DFT results

At the r2SCAN level, antifluorite Mg2Ge [Fm-3m] shows a calculated density of 3.137 g/cm³, an average nearest-neighbor distance of 2.752 Å, a lattice parameter a of 6.355 Å and a mean bond length between the Ge site and its 8 nearest neighbours of 2.752 Å. In the lab, it shows a density of 3.08 g/cm³ (antifluorite) and a = 6.38 Å (300 K).
At the LDA level, AgSb₂Au [No. 65] shows a calculated density of 10.63 g/cm³, an average nearest-neighbor distance of 2.918 Å, a lattice parameter a of 3.122 Å, a cell length b of 5.544 Å, a cell length c of 9.897 Å and a mean bond length between the Sb site and its 10 nearest neighbours of 3.067 Å.